mono-Cl-terminated Si(100)-(2×1) (one Cl bonded to each dimer atom), etch step (*Si)2(*SiCl)SiCl + Cl(g) → (*Si)(*SiCl)SiCl2 + *Si• (Cl• breaking the Si-Si back bond), 1.18 nm^2 surface supercell | RPBE//r2SCAN+rVV10 (remark: not checked against measurements; without the halogen atom's spin-orbit coupling) | adsorption energy before reaction (negative if bound): -0.15 eV